According to r²SCAN, PtNiSi2 (P21/m) has a net magnetic moment of 0.00 μB per atom.
According to r²SCAN, barium dititanate (Pnma) has a bulk modulus of 108 GPa.
At the r²SCAN level, Al6Cu3Fe (P3m1) shows a calculated band gap of 0.00 eV.
According to r²SCAN, Al2Fe3B2 (Cmmm) (remark: the magnetic order is undecided) has a largest atomic moment of 1.78 μB, a magnetisation of 0.00 T, a size of the spin polarisation at Fermi level of 0.00 % and a lead of parallel spins over the best other order of -1 meV per magnetic atom.
At the G0W0@HSE06 level, VCuAs2S6 (P1) shows a least direct gap within one spin by G0W0 from HSE06 of 1.75 eV, a splitting of the conduction edge between the spins by G0W0 from HSE06 of 0.00 eV, a band gap by G0W0 from HSE06 of 1.73 eV and a splitting of the valence edge between the spins by G0W0 from HSE06 of 0.00 eV.
At the r2SCAN+rVV10 level, HgAg2GeSe3S (Pmn21) shows a shear modulus of 13 GPa and a Young's modulus of 36 GPa.
At the PET-MAD, by classical dynamics level, silver thioarsenite (R3c) (element: Ag, temperature: 500, vacancies: 2) shows a log10 of Ag's tracer diffusion coefficient (or its upper limit) at 500 K with 2% of its sites empty, in dynamics under a universal potential of -5.93 cm²/s, a log10 of Ag's ionic conductivity (or its upper limit) at 500 K with 2% of its sites empty, in dynamics under a universal potential of -0.78 S/cm and an activation energy of Ag's diffusion with 2% of its sites empty, in dynamics under a universal potential of 0.36 eV.
At the r²SCAN level, CeCoSi3 (I4mm) shows a volume of 16.0 Å³ per atom.
According to r2SCAN+U, WSi2O6 (C2/c) has a volume of 12.3 Å³ per atom.
According to r²SCAN, ZrCo6Ge6 (P6/mmm) has a calculated band gap of 0.00 eV.
According to vdW-DF3-opt2, AuSeO3 (P-1) has a net magnetic moment of 0.00 μB per atom.
According to r²SCAN, the Ti4As3 (411) surface (I-43d) has a surface energy of 1.40 J/m².